At the PBEsol level, a sheet of MoW3Se6Te2 (remark: doubtful) shows an ionization energy of 4.86 eV.
At the PBE level, a 2D slab of antimony telluride (under an in-plane biaxial strain of -3%) shows an ionization energy of 4.67 eV.